Simulation summary

Crystal; Theory; DLTS peak temperature [K]
Al20Ga16N36 containing the Li–O defect complex; HSE06 level and multiphonon plus radiative capture, with detailed balance; 480
Ga35In1N36 containing the Mg–P defect complex; HSE06 level and multiphonon plus radiative capture, with detailed balance; 545